Computed values

HSE06 predicts that SnTi$_2$Pb$_3$O$_9$ in #99 (ε$_{biax}$ = +1.5% in the (001) plane) has a calculated band gap of 2.91 eV.

r²SCAN gives In$_2$Sr$_2$O$_5$ in #46 (in the unit cell of Ba$_2$In$_2$O$_5$) a calculated band gap of 1.29 eV.

rVV10 predicts that AlSc$_5$N$_6$ in #10 has a calculated band gap of 0.15 eV.

HSE06@PBE gives ZnMgTe$_2$ in #160 ([11$\bar{2}$0] axis strained by -1.5%, remaining dimensions unchanged) a calculated band gap of 2.19 eV.

PBEsol predicts that B$_2$AlN$_3$ in #119 has a calculated band gap of 3.00 eV.

r²SCAN gives WTi3 in R-3m a calculated band gap of 0.00 eV.

SCAN predicts that Al$_3$YIn$_4$N$_8$ in #8 has a calculated band gap of 1.30 eV.

PBE gives pyrochlore cadmium pyroantimonate (ε$_{biax}$ = -1% in the (001) plane) a calculated band gap of 0.42 eV.

HSE06@PBE predicts that Si$_5$GeN$_8$ in #6 (uniaxial strain ε = +1.5% along [100]) has a calculated band gap of 5.49 eV.

GW (G0W0@PBE) gives Ba2HfO4 in I4/mmm a calculated band gap of 4.69 eV.

PBEsol gives Sn$_4$AgAu$_2$Co in #10 a calculated band gap of 0.00 eV.

PBE predicts that an isolated sheet of MoWTe$_4$ has a calculated band gap of 1.07 eV.

rev-vdW-DF2 predicts that HfSnO$_4$ in #113 (uniaxial strain ε = -3% along [110]) has a calculated band gap of 2.72 eV.

LDA gives Co$_6$ZrGe$_6$ in #191 (ε$_{biax}$ = -1.6% in the (11$\bar{2}$0) plane) a calculated band gap of 0.00 eV.

PBEsol predicts that TaZrSr$_2$O$_6$ in #123 has a calculated band gap of 0.00 eV.

r²SCAN predicts that K2NiF4-type Ca2SiO4 in I4/mmm has a calculated band gap of 4.93 eV.

GLLB-SC gives indium phosphide (InP) a calculated band gap of 1.48 eV. As measured, it has a band gap of 1.35 eV (300 K).

r2SCAN0 predicts that tantalum pentoxide (Ta$_2$O$_5$) in #55 has a calculated band gap of 5.45 eV. In experiments on Ta2O5 (phase not stated), the band gap is 4.0 eV (n-type).

PBEsol gives HfSiC$_2$ in #160 (external pressure of 6 GPa) a calculated band gap of 1.16 eV.

WC predicts that PbSi$_7$C$_8$ in #156 (remark: doubtful: the gap is so narrow that the bands may be crossed or inverted) has a calculated band gap of 0.04 eV.

PBEsol predicts that SnCsBr$_2$I in #38 (uniaxial strain ε = -1% along [001]) has a calculated band gap of 0.00 eV. In the lab, unstrained SnCsBr2I (phase not stated) shows an optical gap of 1.65 eV (Tauc plot).

HSE06@PBE gives 10H-zinc sulfide (input structure in space group P63mc) a calculated band gap of 3.34 eV. Experimentally, ZnS (β, F-43m) has a band gap of 3.54 eV (300 K).

PBEsol predicts that HfTi2Nb2N5 in R3m (-3% uniaxial strain along [11-20], other dimensions held) has a calculated band gap of 0.00 eV.

PBEsol gives La$_2$K$_2$SiC$_3$O$_{12}$ in #6 (ε$_{biax}$ = +0.75% in the (001) plane) a calculated band gap of 3.29 eV.